formula & symmetry & theory & result \\
\hline
orthorhombic AsLa$_{3}$Se$_{6}$ & Cmc2$_{1}$ & r2SCAN+rVV10 & calculated E$_{gap}$ 1.63 eV \\
orthorhombic AlSrZn$_{2}$ & Cmcm & r2SCAN & interband contribution to ε$_{2}$ at 0.5 eV 45; interband contribution to ε$_{2}$ at 0.75 eV 29; interband contribution to ε$_{2}$ at 1 eV 22; interband contribution to ε$_{2}$ at 1.25 eV 21; interband contribution to ε$_{2}$ at 1.5 eV 25; interband contribution to ε$_{2}$ at 2 eV 18 \\
orthorhombic ordered RbBr$_{0.25}$Cl$_{0.75}$ & Cmmm & r2SCAN+rVV10 & volume 36.3 Å^3/atom \\
orthorhombic iron sulfarsenide (FeAsS) & Pmn2$_{1}$ & r2SCAN & largest magnetic moment from the spin density integrated over an atomic sphere 1.06 Bohr magnetons; mean spin splitting ⟨ΔE$_{s}$⟩ of the filled bands (topmost 1 eV) 0.079 eV; average spin splitting in the lowest 1 eV of unoccupied states 0.066 eV; maximal spin polarization P of the charge current 18 %; altermagnetic stabilisation energy, min E$_{other}$ − min E$_{AM}$ 3.3 meV per magnetic atom \\
orthorhombic GeLa$_{3}$Te$_{2}$ & Immm & r2SCAN+rVV10 & second-order elastic constant C$_{11}$ 102 GPa; second-order elastic constant C$_{12}$ 14.8 GPa; second-order elastic constant C$_{13}$ 59.6 GPa; second-order elastic constant C$_{22}$ 154 GPa; second-order elastic constant C$_{23}$ 16.7 GPa; second-order elastic constant C$_{33}$ 97.7 GPa \\
trigonal AsGaO$_{6}$Sn & P$\bar{3}$1c & r2SCAN & closest As–O contact distance 1.83 Å; closest Ga–O contact distance 1.95 Å; closest Sn–O contact distance 2.09 Å \\
CsCaMnCl6 & C2 & HSE06 & maximum absolute local magnetic moment on Mn (atomic-sphere integration) 3.75 Bohr magnetons \\
orthorhombic CGeTi$_{3}$ & Cmcm & r2SCAN & average Bader volume of Ti 10.8 Å³; average Bader volume of Ge 23.4 Å³; average Bader volume of C 13.6 Å³ \\
monoclinic Cl$_{8}$In$_{2}$NpPb & P2/m & r2SCAN+rVV10 & m(Np) 2.88 Bohr magnetons \\
orthorhombic CeRbSe$_{3}$Zn & Cmcm & r2SCAN+rVV10 & EFG V$_{zz}$ (Rb) -0.47 ×10²¹ V/m²; EFG asymmetry parameter η at the Rb site 0.23; Rb quadrupolar coupling magnitude 1.51 MHz; highest ν$_{NQR}$(Rb) 0.764 MHz; EFG V$_{zz}$ (Zn) -4.34 ×10²¹ V/m²; EFG asymmetry parameter η at the Zn site 0.17 \\
rhombohedral Br$_{6}$Ca$_{2}$KNa & R3 & r2SCAN+rVV10 shifted to the HSE06 gap & refractive index extrapolated to infinite wavelength 1.71; ion-clamped dielectric constant 2.93; optical constant n at 589 nm 1.74; Δn (long-wavelength limit) 0.005; optical birefringence at 589 nm 0.005; Abbe number (ν$_{d}$) 35 \\
Cu7Al3 & C2/m & r2SCAN & closest Cu–Al contact distance 2.51 Å; first-neighbor distance r(Cu–Cu) 2.54 Å \\